DFT results

Sm₂(CN₂)₃ (C2/m, monoclinic) / HSE06 (remark: 4f levels left out) / theoretical E_g^dir: 3.73 eV
Cs2LiNbTe4 (Fddd) / HSE06 / theoretical E_g^dir: 1.78 eV
cubic K₂SiH₆ / HSE06 / theoretical E_g^dir: 3.61 eV
Ga₃SiCN₃ (Pm, monoclinic) / HSE06+D3 / theoretical E_g^dir: 4.03 eV / D_calc: 5.61 g/cm^3 / formation energy ΔE_cp relative to the most competing phases: 40 meV per atom
PrScS₃ (Pnma, orthorhombic) / HSE06 (remark: 4f levels left out) / theoretical E_g^dir: 2.85 eV
SrBiO2I (Cmcm) / HSE06 / theoretical E_g^dir: 4.29 eV
AgAlSeS (Cc) / HSE06 / theoretical E_g^dir: 2.72 eV
Lu₂Ge₂O₇ (C2/m, monoclinic) / HSE06 / theoretical E_g^dir: 5.74 eV / theoretical band gap in the presence of spin-orbit coupling: 5.74 eV / D_calc: 6.71 g/cm^3 / formation energy ΔE_cp relative to the most competing phases: -24 meV per atom
hexagonal La₂O₂S / HSE06 / theoretical E_g^dir: 4.42 eV
Ba₃MnTa₂O₉ (P3̄m1, trigonal) / HSE06 / theoretical E_g^dir: 3.57 eV / theoretical band gap in the presence of spin-orbit coupling: 3.39 eV
Ag₃Zn₂SbO₆ (R3̄c, rhombohedral) / HSE06 / theoretical E_g^dir: 1.82 eV
AlAsO3 (R-3) / HSE06 / theoretical E_g^dir: 5.73 eV
Zn₂HfO₄ (C2/m, monoclinic) / B3LYP / theoretical E_g^dir: 4.79 eV / theoretical band gap in the presence of spin-orbit coupling: 4.78 eV / D_calc: 6.70 g/cm^3 / formation energy ΔE_cp relative to the most competing phases: 56 meV per atom
Sr₃GeBr₂ (C2/m, monoclinic) / HSE06 / theoretical E_g^dir: 0.94 eV / D_calc: 3.91 g/cm^3 / formation energy ΔE_cp relative to the most competing phases: 13 meV per atom
BaMgScF7 (P21/c) / r2SCAN+U / theoretical E_g^dir: 7.12 eV / theoretical band gap in the presence of spin-orbit coupling: 7.09 eV
ordered CdTe₀.₈S₀.₂ (Imm2, orthorhombic) / HSE06 / theoretical E_g^dir: 1.37 eV
SrGd₂Se₄ (I4̄2d, tetragonal) / HSE06 / theoretical E_g^dir: 2.57 eV
As2Te2Se (R-3m) / HSE06 / theoretical E_g^dir: 0.94 eV
La2Bi4O9 (C2) / HSE06 / theoretical E_g^dir: 2.79 eV / D_calc: 8.25 g/cm^3 / formation energy ΔE_cp relative to the most competing phases: 75 meV per atom
orthorhombic LiInS₂ / HSE06 / theoretical E_g^dir: 3.36 eV; vs observed: band gap 3.57 eV (298 K)
InAlO₃ (P6₃/mmc, hexagonal) / HSE06 / theoretical E_g^dir: 4.39 eV
CuMg2AlSe4 (I-4) / HSE06 / theoretical E_g^dir: 2.68 eV / D_calc: 3.92 g/cm^3 / formation energy ΔE_cp relative to the most competing phases: 12 meV per atom
Hg₃WO₆ (P1̄, triclinic) / HSE06 / theoretical E_g^dir: 2.67 eV
LiNbO3-type ZnGeO3 (R3c) / HSE06 / theoretical E_g^dir: 3.78 eV / theoretical band gap in the presence of spin-orbit coupling: 3.77 eV